1. Na2ZnCl2F2 (space group C2/m): DFT-r2SCAN closest Zn–F contact distance 1.93 Å, closest Na–F contact distance 2.26 Å, closest Zn–Cl contact distance 2.53 Å
2. Pd8SnSi2 (space group C2/m): DFT-r2SCAN closest Pd–Si contact distance 2.39 Å, closest Pd–Sn contact distance 2.67 Å
3. C14H26N2O10 (space group P1): r2SCAN+rVV10 closest H–O contact distance 0.98 Å, closest H–N contact distance 1.05 Å, closest C–H contact distance 1.08 Å, closest C–O contact distance 1.22 Å
4. CsErSe2 (space group R-3m): r2SCAN+rVV10 closest Er–Se contact distance 2.85 Å, closest Cs–Se contact distance 3.55 Å
5. Ba2Zn3 (space group Immm): DFT-r2SCAN smallest zinc–zinc separation d_min 2.51 Å, closest Ba–Zn contact distance 3.47 Å
6. YCo2Al10 (space group Cmcm): DFT-r2SCAN closest Co–Al contact distance 2.50 Å, smallest aluminum–aluminum separation d_min 2.58 Å, closest Y–Al contact distance 3.08 Å
7. LaYTeSe (space group R3m): r2SCAN+rVV10 closest Y–Se contact distance 2.88 Å, closest La–Se contact distance 2.97 Å, closest Y–Te contact distance 3.15 Å
8. ordered Cs0.625Rb0.375F (space group R-3m): DFT-r2SCAN closest Rb–F contact distance 2.87 Å, closest Cs–F contact distance 2.94 Å
9. NaRuO(AsO4) (space group C2/c): DFT-r2SCAN closest As–O contact distance 1.69 Å, closest Ru–O contact distance 1.85 Å, closest Na–O contact distance 2.37 Å
10. Bi2CuF12 (space group P-1): r2SCAN+rVV10 closest Cu–F contact distance 1.91 Å, closest Bi–F contact distance 1.97 Å
11. Sc2HfCo2 (space group Cmmm): DFT-r2SCAN closest Hf–Co contact distance 2.70 Å, closest Sc–Co contact distance 2.72 Å
12. KClF (space group I4/mmm): DFT-r2SCAN smallest chlorine–chlorine separation d_min 2.08 Å, closest Cl–F contact distance 2.41 Å, closest K–F contact distance 2.61 Å
13. NH4SnBr3 (space group P2_1): r2SCAN+rVV10 closest N–H contact distance 1.02 Å, closest H–Br contact distance 2.39 Å, closest Sn–Br contact distance 2.80 Å
14. Ca2ZnF8 (space group P-1): DFT-r2SCAN closest Zn–F contact distance 1.91 Å, smallest fluorine–fluorine separation d_min 1.99 Å, closest Ca–F contact distance 2.25 Å
15. GeSe2F5 (space group C2/m): r2SCAN+rVV10 closest Ge–F contact distance 1.75 Å, smallest selenium–selenium separation d_min 2.38 Å
16. Na6ICl5 (space group C2/m): r2SCAN+rVV10 closest Na–Cl contact distance 2.70 Å, closest Na–I contact distance 3.02 Å
17. Ba3AlP3 (space group Pnma): r2SCAN+rVV10 closest Al–P contact distance 2.38 Å, closest Ba–P contact distance 3.12 Å
18. K2(BF4)F2 (space group Cm): DFT-r2SCAN closest B–F contact distance 1.39 Å, smallest fluorine–fluorine separation d_min 1.94 Å, closest K–F contact distance 2.66 Å
19. Y7FeI12 (space group R-3): r2SCAN+rVV10 closest Y–Fe contact distance 2.61 Å, closest Y–I contact distance 3.03 Å
20. Zr2TaAg (space group Pmmm): DFT-r2SCAN closest Zr–Ta contact distance 2.95 Å, closest Zr–Ag contact distance 3.03 Å
21. CeS3 (space group Cmcm): r2SCAN+rVV10 smallest sulfur–sulfur separation d_min 2.05 Å, closest Ce–S contact distance 2.79 Å
22. C9H15NO7S (space group P1): r2SCAN+rVV10 closest H–N contact distance 1.02 Å, closest C–H contact distance 1.08 Å, closest C–O contact distance 1.41 Å, closest O–S contact distance 1.43 Å
23. LaScRuSi2 (space group I-4m2): DFT-r2SCAN smallest silicon–silicon separation d_min 2.46 Å, closest Ru–Si contact distance 2.62 Å, closest Sc–Si contact distance 2.62 Å, closest La–Si contact distance 3.18 Å
24. Ca4Rh3C5 (space group C2/m): DFT-r2SCAN smallest carbon–carbon separation d_min 1.28 Å, closest Rh–C contact distance 1.94 Å, closest Ca–C contact distance 2.53 Å
25. Ca3Au3In (space group Pnma): DFT-r2SCAN closest Au–In contact distance 2.82 Å, smallest gold–gold separation d_min 2.85 Å, closest Ca–Au contact distance 3.01 Å
26. Na2BaOTe (space group P4/mmm): r2SCAN+rVV10 closest Na–O contact distance 2.45 Å, closest Ba–O contact distance 2.57 Å, closest Ba–Te contact distance 3.46 Å
27. Sr2HfSe4 (space group Pbam): r2SCAN+rVV10 closest Hf–Se contact distance 2.63 Å, closest Sr–Se contact distance 3.02 Å
28. SrAuO2 (space group C2/m): DFT-r2SCAN closest Au–O contact distance 2.02 Å, closest Sr–O contact distance 2.57 Å
29. Sr2LaPaP4 (space group P2/m): r2SCAN+rVV10 closest Pa–P contact distance 2.76 Å, closest La–P contact distance 2.97 Å, closest Sr–P contact distance 3.04 Å
30. La3FeBi (space group Pm-3m): r2SCAN+rVV10 closest La–Fe contact distance 2.62 Å, closest La–Bi contact distance 3.70 Å
31. Fe2TiO4 (space group C2/c): r2SCAN+U closest Ti–O contact distance 1.88 Å, closest Fe–O contact distance 2.00 Å
32. BaAcMnN4 (space group P2_1/m): DFT-r2SCAN closest Mn–N contact distance 1.67 Å, closest Ac–N contact distance 2.59 Å, closest Ba–N contact distance 2.74 Å